We ran hybrid DFT (HSE06) on a freestanding sheet of GeI2 (at the lattice parameters of SnI2) and found that its computed bandgap is 2.50 eV.